{"formula": "Ga2Al2PAs3", "sg": "Fmm2", "case": "+1.5% biaxial strain in the (001) plane, other dimensions held", "xc": "DFT (PBEsol)", "strain energy E_s [meV atom⁻¹]": 5.060, "direction-averaged in-plane stress σ_ip (positive for tension) [GPa]": 2.367}
{"formula": "Sc3HfCu2", "sg": "P4/mmm", "xc": "optPBE-vdW", "DOS near E_F (about ±0.2 eV) [states/eV per atom]": 0.987}
{"formula": "K2Pd3Se4", "sg": "Fmmm", "xc": "HISS", "calculated band-gap energy [eV]": 1.85}
{"formula": "Hf3N4 (hafnium(IV) nitride)", "sg": "C2/m", "xc": "DFT (PBEsol)", "lowest optical phonon frequency at Γ (imaginary shown as negative) [cm-1]": 92.68, "Tr(κ_L)/3 at 300 K [W/mK]": 14.36, "average lattice thermal conductivity of the isotopically pure crystal at 300 K [W/mK]": 14.46}